Calculated properties

bare (111) surface of cubic bixbyite In₂O₃, etch step *In + *OH + HF(g) → *In-F + H2O(g) (HF turning OH into H2O; once the site has reacted with 1 HF), simulation box with 1.78 nm² in-plane area
functional: r2SCAN+rVV10
length of the new In-F bond in the product: 2.30 Å